Calculated properties

A Si atom (bonded to 4 N at 1.69 to 1.74 Å; 5.0 Å into the amorphous Si3N4 from the interface at the N face (000-1) of GaN) in a stack of Si3N4 on the polar planes of GaN was studied in r²SCAN ΔSCF on HSE06 geometries (remark: atoms' shifts narrowly missed their lab check; one small model of the interface; the frozen core made Si's shifts 12% too large in test molecules), where its EB − ⟨EB⟩ for Si 2p (average taken inside the amorphous Si3N4) equals -0.45 eV.
The reaction O-H* + Ru(tmm)(CO)3 → O-Ru(CO)3(tmm·H)* (Ru(tmm)(CO)3 = tricarbonyl(trimethylenemethane)ruthenium) at a full inhibitor layer of butanoic acid (bound by nPrCOOH + OH* → C4H7O2* + H2O; 3.4 per nm²), less one molecule per cell, on amorphous SiO2 film surface with an areal OH density of 4.1/nm² (1.45 nm² supercell, gas pressure 10 Pa) was studied in transition-state theory on optB88-vdW//r²SCAN+rVV10 (remark: not checked against measurements; an unconfirmed saddle; one patch of a glass that a learned potential made; the product can fall back, so it assumes a further step that takes 1 s; the slab has a lower form; with estimated vibrations), where its log10 of the net rate per site in s⁻¹ at 150 °C, ignoring competing reactions equals -3.9, its log10 of the net rate per site in s⁻¹ at 250 °C, ignoring competing reactions equals -5.7 and its log10 of the net rate per site in s⁻¹ at 350 °C, ignoring competing reactions equals -7.1.
Within B2GP-PLYP-D3(BJ)//ωB97X-D3(BJ), the gas-phase ion-pair formation e⁻ + AsO2I → AsOI⁺ + O⁻ + e⁻ (remark: not checked against measurements) is found to have a 0 K thermochemical threshold energy of 11.04 eV.
A Ga atom (bonded to 5 O; 3.05 Å from the defect) at interstitial H (charge -1; as a hydroxyl; nearest metals Ga at 2.4 Å, Zn at 2.8 Å, In at 2.9 Å, Ga at 3.0 Å and Ga at 3.2 Å) in a-InGaZnO4 (low density, 5.24 g/cc) was studied in r²SCAN (remark: not checked against measurements; a learned potential made the glass; it may ionize in a larger cell; metals trap two of the electrons, and in HSE06 such forms are almost never as stable as charge +1; includes a lasting rearrangement of the glass; without the cell's charged background, about 0.2 eV higher per unit of positive charge; with the core hole its sign may differ), where its initial-state Ga 1s core-level shift (CLS) from the mean Ga binding energy in the defect-free film equals -0.31 eV and its Ga 1s binding energy shift in the initial-state approximation, relative to the same atom without the defect equals -0.04 eV.
Within HISS, an O-O dimer formed by self-trapped holes (peroxide, defect charge +2) in an amorphous oxide with cation ratio In:Ga:Zn = 2:1:1 (localized within a few Å of an O site at the valence band maximum, originally coordinated by Ga, Zn and In at 1.94, 1.95 and 2.06 Å, respectively) (remark: a learned potential made the glass; not checked against measurements, and a related check on crystals missed; one site in one model) is found to have a (+2/0) transition level below the conduction band of 1.82 eV and a (+2/0) transition level above the valence band of 1.55 eV.
Within r²SCAN+rVV10, a slab model of the tetragonal Hf0.5Zr0.5O2 (100) surface (P42/nmc, free-standing, 8 cation layers) (indices defined for lattice constants 3.6, 3.6, 5.2 Å, hafnium and zirconium occupying alternate planes, double-sided adsorption with 3 H2O per side in a 37 Å² cell) (remark: this method missed its lab check; it may have no barrier to the lower form; only metastable) is found to have a surface energy γ (mean of both faces, relative to the crystal and free H2O at 0 K) of -0.16 J m-2.
Within r²SCAN+rVV10, a slab model of the monoclinic HfO2 (-101) surface (P21/c, free-standing, 8 cation layers) (O → 2 F substitution, 2 per 35 Å² on each side) (remark: not checked against measurements; the k-mesh can miss a band edge) is found to have an ionisation energy (mean of both faces) of 9.30 eV, a mean electron affinity of the two faces of 4.61 eV and a computed bandgap (counting any surface states) of 4.69 eV.
The reaction In-O + HF → In-F + H-O of one molecule with one In-O bond in amorphous In2O3 (mean over 3 typical bonds) was studied in r²SCAN+rVV10 (remark: this method missed its lab check on reaction energies; a learned potential made the glass; the search is unsure in glasses with a metal; at some sites the attacked bond doesn't fully break), where its energy change on reaction, starting from the free gas and the gas-free glass (negative when favoured) equals -0.16 eV.
the reaction SiFI* → SiF* + I* on Ni/Si-terminated NiSi(111) was studied in optB88-vdW//rev-vdW-DF2 (remark: not checked against measurements; the surface itself rearranges; an adsorbate has partly split), where its energy of reaction with all species adsorbed separately equals -0.70 eV.
A Ga atom (bonded to 4 O at 1.83 to 1.89 Å) in amorphous multicomponent oxide with In, Ga and Zn cations in a mole ratio of 10:1:1 (pristine, quenched model 3) was studied in LAK on r²SCAN geometries (remark: such values missed their lab check; a learned potential made the glass; the sign means little, as η is near 1), where its gallium-71 quadrupolar coupling C_Q equals 8.5 MHz.
Within r²SCAN, a Ga atom (bonded to 4 O; 2.84 Å from the defect) at interstitial H (charge -1; as H on metal; nearest metals Ga at 1.6 Å, Ga at 2.1 Å, Ga at 2.8 Å, Ga at 2.8 Å and Ga at 3.5 Å) in Ga2O3 in the amorphous phase (remark: not checked against measurements; a learned potential made the glass; usually not the lowest form at this charge; without the cell's charged background, about 0.2 eV higher per unit of positive charge; with the core hole its sign may differ) is found to have an initial-state Ga 1s core-level shift (CLS) from the mean Ga binding energy in the defect-free film of -0.14 eV and a Ga 1s binding energy shift in the initial-state approximation, relative to the same atom without the defect of -0.10 eV.
the first transition state in the aqueous cleavage of the Si-Si bond of Si(OH)3-SiH3 (a cluster model of silicon) by water (6 further explicit waters, in pure water, associative path; at this point: Si-O forms and H transfer) was studied in ωB97M-V/SMD//B3LYP-D4, where its Wiberg index of the scissile Si–Si bond to the leaving group equals 0.86, its IAO partial charge of the central Si equals 1.53 e, its charge of the departing Si atom in the intrinsic atomic orbital basis equals 0.24 e and its WBI of the forming Si–O bond equals 0.42.
TaH3Cp2 adsorbed on Si-terminated TaSi2(10-12) was studied in rev-vdW-DF2, where its minimum adsorbate–surface H–Si distance equals 1.78 angstrom, its minimum adsorbate–surface H–Ta distance equals 1.99 angstrom, its longest tantalum-carbon bond length in the adsorbate equals 2.41 angstrom, its largest C-C bond length inside the adsorbate equals 1.43 angstrom and its longest tantalum-hydrogen bond length in the adsorbate equals 1.90 angstrom.
Within scalar-relativistic PBE0, an isolated pair of neutral Cd and Au atoms (lowest electronic state found, head-on collision, by centre-of-mass energy) (remark: not checked against measurements) is found to have a minimum internuclear distance at a collision energy of 1000 eV of 0.754 angstrom and a minimum internuclear distance at a collision energy of 3000 eV of 0.555 angstrom.
removal of one neutral chlorine atom from gaseous ScCl3(PH3)⁻ to leave ScCl2(PH3)⁻ was studied in ωB97M-V//ωB97X-D3(BJ) (remark: not checked against measurements; a ground state's spin is unsure), where its 0 K dissociation energy equals 5.66 eV.
the reactant complex of the gas-phase abstraction Rh(acac)(cod) + OH → Rh(cyclo[CH2CH2CHCHCH2CHCHCH])(acac) + H2O (doublet; acac: acetylacetonate, cod: 1,5-cyclooctadiene) was studied in ωB97X-D3(BJ), where its S − S(separated reactants) at 298 K and 1 bar equals -137.2 J/(mol K), its length of the additional Rh-O bond between the two reactants equals 1.96 angstrom, its MBO of the extra Rh–O bond between the two reactants equals 0.85, its net charge of the first reactant fragment from Hirshfeld population analysis equals 0.33 e and its sum of atomic spin populations over the first reactant equals 0.94.
A substitutional Ce impurity at the Mg site in periclase (MgO) (defects of charge +2, ignoring scattering from mobile carriers) was studied in PBEsol (partly with r²SCAN force constants) + T-matrix and Boltzmann transport (remark: the same calculation in r2SCAN missed its lab check on dopants that give free carriers; the defect's scattering is probably a little low), where its κ_lat(300 K) at a defect concentration of 1×10¹⁷ cm⁻³ equals 54.2 W/m·K, its κph (T = 300 K, n_def = 1 × 10¹⁸ cm⁻³) equals 53.7 W/m·K, its κL at room temperature with 1 × 10¹⁹ defects/cm³ equals 50.2 W/m·K, its 300 K lattice thermal conductivity at a defect density of 1E20 cm-3 equals 34.6 W/m·K and its lattice thermal conductivity at room temperature for a defect concentration of 1 × 10²¹ cm⁻³ equals 13.3 W/m·K.
polar orthorhombic (Pca21) HfO2 with Mg on 3.12% of the cation sites and compensating vacancies on 1.56% of the O sites ((111) film at -3% biaxial strain, one quasi-random Hf31MgO63 cell, uniform polarization reversal with oxygen crossing the cation planes, through Pbcm) was studied in r²SCAN (remark: the same calculation in r2SCAN+rVV10 missed its lab check; real films switch at far lower fields), where its forward-switching intrinsic Ec, from the steepest gradient of the energy–polarization path equals 16.3 MV/cm and its homogeneous-switching coercive field from the path's steepest slope, backward equals 17.7 MV/cm.
the gas-phase protolysis TiCl4 + CH3CH(CH3)OH → Ti(CH3CH(CH3)O)Cl3 + HCl was studied in transition-state theory with Eckart tunneling on CCSD(T)//ωB97X-D3(BJ) (remark: the same calculation in ωB97M-V missed its lab check on rates; its basis overbinds saddles with such heavy atoms, so the barrier is probably too low), where its log10 of the high-pressure-limit rate constant (cm³ molecule⁻¹ s⁻¹) at 100 °C equals -16.7, its log10 of the high-pressure-limit rate constant (cm³ molecule⁻¹ s⁻¹) at 200 °C equals -16.3, its log10 of the high-pressure-limit rate constant (cm³ molecule⁻¹ s⁻¹) at 300 °C equals -16.0 and its log10 of the high-pressure-limit rate constant (cm³ molecule⁻¹ s⁻¹) at 400 °C equals -15.8.
hydroxylated α-Al2O3(0001), with 15.3 bridging OH per nm², after replacing 10.2 OH per nm² by Br (1.37 nm² cell) was studied in r²SCAN+rVV10 (remark: a rebuilt layer, which a real surface needn't reach), where its mean net atomic charge (Bader) before modification, surface Al that gains 1 added Br neighbours equals 2.60 e, its Q_Bader (mean, after modification) of surface Al bonded to 1 added Br equals 2.56 e, its avg. Al-O back bond length, surface before modification, intact bonds, surface Al with 1 added Br equals 1.893 angstrom and its average backbond length to O after the modification for surface Al bound to 1 of the added Br (intact backbonds only) equals 1.855 angstrom.
hexagonal BaTl2 intermetallic in P6_3/mmc (r2SCAN lattice parameters and atomic positions) was studied in r²SCAN + Boltzmann transport with a constant relaxation time (remark: this method missed its lab check on Hall coefficients for a constant mean free path; the mean Hall coefficient's sign depends on the scattering that is assumed), where its ordinary Hall coefficient R0 at 295 K in a weak field parallel to a (negative for electron-like carriers) equals -9.96 ×10⁻¹⁰ m³/C, its ordinary Hall resistivity per unit field ρH/B at 295 K for weak B along c (negative for electron-like conduction) equals -47.4 ×10⁻¹⁰ m³/C and its ordinary RH at 295 K (low-field limit, directional average, negative if electron-like) equals -22.4 ×10⁻¹⁰ m³/C.
Within rev-vdW-DF2, the elementary step CH3C* + * → CH2C* + H* on W(110) (remark: this method missed its lab check) is found to have a barrier height from the adsorbed reactant to the transition state of 0.58 eV.
Within r²SCAN, an In atom (neighbours O at 2.08, 2.11, 2.19, 2.23, 2.46 and 2.48 Å; nearest metal Ga at 3.17 Å; 2.74 Å from the defect) at interstitial H (charge +1; as a hydroxyl; nearest metals In at 2.7 Å, In at 2.8 Å, In at 2.8 Å, In at 3.0 Å and In at 3.0 Å) in amorphous In-Ga oxide (In:Ga = 3:1) (remark: not checked against measurements; a learned potential made the glass; includes a lasting rearrangement of the glass; without the cell's charged background, about 0.2 eV higher per unit of positive charge; with the core hole its sign may differ) is found to have an initial-state In 1s core-level shift (CLS) from the mean In binding energy in the defect-free film of 0.58 eV and an In 1s binding energy shift in the initial-state approximation, relative to the same atom without the defect of 0.39 eV.
Within transition-state theory on optB88-vdW//r²SCAN+rVV10, (diisopropylamino)silane adsorbed on a full inhibitor layer of aniline (bound by aniline → C6H6N* + ½ H2; 2.6 per nm²), less one molecule per cell, on bare (110) face of molybdenum (cell footprint 1.54 nm²) (remark: not checked against measurements; with estimated vibrations) is found to have an Arrhenius Ea for molecular desorption at 250 °C of 3.10 eV, a log10 k_des (k_des in s⁻¹) for desorption of the intact molecule at 150 °C of -18.2, a log10 k_des (k_des in s⁻¹) for desorption of the intact molecule at 250 °C of -11.1 and a log10 k_des (k_des in s⁻¹) for desorption of the intact molecule at 350 °C of -6.4.